Calculated properties

Ti2Mo2N3 in I4/mmm, neutral N vacancy (next to 2 Mo and 4 Ti), 35-atom cell | r2SCAN meta-GGA | DOS within ~0.4 eV of E_F: 0.407 states/eV per atom
monoclinic SrSnSe2 in Cm, monoclinic | DFT (PBEsol) | volume per atom: 28.5 Å3/atom
tetragonal GaAl5As6 in P-4m2, tetragonal, point defect Si_Ga, 1 in 4 | r2SCAN meta-GGA | lattice parameter a: 4.026 Å | unit-cell edge length c: 16.89 Å | ⟨d⟩ from the doped site to its 4 NNs: 2.398 Å | ΔV_atom/V_atom: -0.226 %
Hf4GeSi in I422, (100) surface, 9.8 Å film | DFT (PBEsol) | surface energy per unit area: 2.73 J m⁻²
tetragonal CrPd9Ag2 in P4/mmm, tetragonal | HISS (remark: not the ground state) | DOS within ~0.4 eV of E_F: 0.504 states/eV per atom | spin polarization ratio near the Fermi energy: -12.37 % | largest on-site spin moment: 3.654 Bohr magnetons
rhombohedral YScAsTe(11-20) surface in R3m, rhombohedral, 4.0 Å film | r2SCAN meta-GGA | DOS within ~0.2 eV of E_F: 0.686 states/eV per atom
hexagonal CaIn2Bi2 in P63/mmc, hexagonal | PET-OMAD-S (machine-learned potential) | stiffness matrix element C44: 11.40 GPa | ν_VRH: 0.314 | polycrystalline longitudinal sound velocity: 2.826 km/s | transverse sound velocity v_t of the polycrystalline aggregate: 1.470 km/s | θ_D from elastic constants: 151.8 K
trigonal TlAlMo2O8 in P-3m1, trigonal | HISS | theoretical largest gap near E_F: 5.704 eV | theoretical electronic gap between occupied and empty levels: 5.704 eV
monoclinic Cd4Se3Te in Pc, monoclinic, point defect P_Se (site 1 of 3), 1 in 12 | HSE06 hybrid DFT | theoretical electronic gap between occupied and empty levels: 0.000 eV
tetragonal Ti2Co3Ni4Al5 in P4mm, tetragonal | DFT (PBEsol) | DOS within ~0.4 eV of E_F: 0.701 states/eV per atom | G_VRH: 77.77 GPa | Young's modulus (Voigt–Reuss–Hill average): 204.1 GPa | stiffness matrix element C11: 235.5 GPa | stiffness matrix element C12: 146.9 GPa | stiffness matrix element C13: 153.8 GPa
trigonal Zr2TiNb3N6 in P3m1, trigonal, neutral point defect Vac_Zr (site 1 of 2), 48-atom cell | HSE06 hybrid DFT | DOS within ~0.4 eV of E_F: 0.290 states/eV per atom
Mg3Y3Ir2Al in P31m, Co substituting for Ir, 1 in 6 | r2SCAN meta-GGA | lattice parameter a: 7.284 Å | unit-cell edge length c: 4.177 Å | ⟨d⟩ from the doped site to its 9 NNs: 2.932 Å | ΔV_atom/V_atom: -0.295 %
MgSc3In2, slab model of the (10-10) surface, about 9 Å thick ({211} on the underlying cubic axes) | DFT (PBEsol) | DOS within ~0.2 eV of E_F: 1.097 states/eV per atom
trigonal MgCdZnSe3(11-20) surface in P3m1, trigonal, 8.3 Å film | r2SCAN meta-GGA | theoretical smallest direct gap: 2.399 eV
trigonal Cd4Zn4Se7Te in P3m1, trigonal, neutral point defect Vac_Se (site 6 of 7), 48-atom cell, from the pure elements | DFT-LDA (remark: doubtful: it includes the strain energy of another functional's geometry) | defect formation energy: 3.70 eV
hexagonal ScAgGe(10-10) surface in P-62m, hexagonal, 7.9 Å film | r2SCAN meta-GGA | work function Φ: 3.72 eV